Simulation summary

We ran r²SCAN on HSE06 geometries on a substitutional Al impurity at the Ge site complexed with a substitutional Si impurity at the Ge site (Al_Ge–Si_Ge) in argutite (germanium dioxide) (charge 0, spin 1/2, about Cs symmetry, nucleus: O with 2 Ge at 1.85 to 1.87 Å and 1 Al at 1.91 Å, 2.7 Å from the atom with the most spin, mean of 2 alike) and found that its e²qQ/h for ¹⁷O is 6.32 MHz and its site spin magnetisation (Voronoi-cell integration) is 0.037 electrons.

We ran r²SCAN on HSE06 geometries on a substitutional Ti impurity at the Hf site complexed with a substitutional Zr impurity at the Hf site (Ti_Hf–Zr_Hf) in polar orthorhombic hafnium oxide (Pca21, No. 29) (charge -1, spin 1/2, about C1 symmetry, nucleus: O with 1 Ti at 2.03 Å, 1 Hf at 2.11 Å and 1 Zr at 2.11 Å, 2.03 Å from the atom with the most spin) (remark: the electron may be partly the host's own) and found that its e²qQ/h for ¹⁷O is 1.74 MHz and its site spin magnetisation (Voronoi-cell integration) is 0.009 electrons.

We ran r²SCAN on HSE06 geometries on Nb on Zr's site next to Sc on Zr's site in monoclinic ZrO2 (P21/c) (charge -1, spin 1/2, about C1 symmetry, nucleus: O with 3 Zr at 2.16 to 2.27 Å and 1 Nb at 2.17 Å, 2.17 Å from the atom with the most spin) and found that its e²qQ/h for ¹⁷O is -1.06 MHz and its site spin magnetisation (Voronoi-cell integration) is 0.035 electrons.

We ran r²SCAN on HSE06 geometries on Ca on Al's site next to a vacancy of Al in alpha-Al2O3 (R-3c) (charge -3, spin 1/2, about C1 symmetry, nucleus: O with 4 Al at 1.87 to 2.05 Å, 2.74 Å from the atom with the most spin) and found that its e²qQ/h for ¹⁷O is 1.50 MHz and its site spin magnetisation (Voronoi-cell integration) is 0.037 electrons.

We ran r²SCAN on HSE06 geometries on Ag on Zn's site next to N on O's site in wurtzite ZnO (P63mc) (charge -1, spin 1/2, about C3v symmetry, nucleus: O with 3 Zn at 1.92 to 1.93 Å and 1 Ag at 2.25 Å, 3.59 Å from the atom with the most spin, mean of 3 alike) and found that its e²qQ/h for ¹⁷O is 1.51 MHz and its site spin magnetisation (Voronoi-cell integration) is 0.033 electrons.

We ran PBEsol on HSE06 geometries on a substitutional Al impurity at the Hf site complexed with a substitutional F impurity at the O site (Al_Hf–F_O) in ordered Hf0.5Zr0.5O2 (Pc, No. 7) (polar orthorhombic phase, Hf and Zr in alternate (001) planes, charge +1, spin 1/2, on the O site with 2 Hf and 1 Zr at a mean 2.11 Å, about C1 symmetry, nucleus: O with 1 Al at 1.88 Å and 2 Zr at 2.05 to 2.22 Å, 2.65 Å from the atom with the most spin) (remark: a lower, rearranged state exists; the sign means little, as η is near 1) and found that its e²qQ/h for ¹⁷O is 1.93 MHz.

We ran r²SCAN on HSE06 geometries on a substitutional Rh impurity at the Ga site (Rh_Ga) in β-gallium oxide (charge +1, spin 1/2, on the Ga site with 6 O at a mean 2.00 Å, about Cs symmetry, nucleus: O with 2 Ga at 1.86 to 1.98 Å and 1 Rh at 1.97 Å, 1.97 Å from the atom with the most spin, mean of 2 alike) and found that its e²qQ/h for ¹⁷O is 5.63 MHz and its site spin magnetisation (Voronoi-cell integration) is 0.052 electrons.

When interstitial H next to interstitial H in cubic Y2O3 (Ia-3) (charge +1, spin 1/2, about C1 symmetry, nucleus: O with 4 Y at 2.24 to 2.32 Å and 1 H at 2.54 Å, 2.54 Å from the atom with the most spin) is calculated with r²SCAN on HSE06 geometries (remark: this charge is never the stable one), the e²qQ/h for ¹⁷O is -1.27 MHz and the site spin magnetisation (Voronoi-cell integration) is 0.056 electrons.

When Ge on La's site next to interstitial O in hexagonal La2O3 (P-3m1) (charge +2, spin 1/2, about C1 symmetry, nucleus: O with 1 O at 1.32 Å and 3 La at 2.58 to 3.27 Å, part of the defect and with the most spin) is calculated with r²SCAN on HSE06 geometries, the e²qQ/h for ¹⁷O is 15.8 MHz and the site spin magnetisation (Voronoi-cell integration) is 0.497 electrons.

When a substitutional Hg impurity at the Si site (Hg_Si) in α-quartz silica (charge -1, spin 1/2, about C2 symmetry, nucleus: O with 2 Si at 1.60 to 1.63 Å, 4.66 Å from the atom with the most spin, mean of 2 alike) is calculated with r²SCAN on HSE06 geometries, the e²qQ/h for ¹⁷O is -5.01 MHz and the site spin magnetisation (Voronoi-cell integration) is 0.013 electrons.

When a substitutional Ni impurity at the Ti site (Ni_Ti) in anatase titanium dioxide (charge -1, spin 1/2, about D2d symmetry, nucleus: O with 1 Ni at 1.85 Å and 2 Ti at 1.95 Å, 1.85 Å from the atom with the most spin, mean of 2 alike) is calculated with r²SCAN on HSE06 geometries, the e²qQ/h for ¹⁷O is -4.96 MHz and the site spin magnetisation (Voronoi-cell integration) is -0.048 electrons.

We ran r²SCAN on HSE06 geometries on a Si-on-Hf antisite defect complexed with an interstitial H atom (Si_Hf–H_i) in HfSiO4 (hafnium silicate) (I41/amd, No. 141) (charge 0, spin 1/2, about C1 symmetry, nucleus: O with 2 Si at 1.66 to 1.68 Å and 1 Hf at 2.31 Å, 1.68 Å from the atom with the most spin) (remark: this charge is never the stable one) and found that its e²qQ/h for ¹⁷O is -4.84 MHz and its site spin magnetisation (Voronoi-cell integration) is 0.040 electrons.

When a substitutional Ga impurity at the Mg site complexed with a substitutional Ga impurity at the Mg site (Ga_Mg–Ga_Mg) in MgO (magnesium oxide) (Fm-3m, No. 225) (charge -1, spin 1/2, about C2h symmetry, nucleus: O with 5 Mg at 2.01 to 2.11 Å, 2.44 Å from the atom with the most spin, mean of 2 alike) is calculated with r²SCAN on HSE06 geometries (remark: this charge is never the stable one), the e²qQ/h for ¹⁷O is 0.18 MHz and the site spin magnetisation (Voronoi-cell integration) is 0.050 electrons.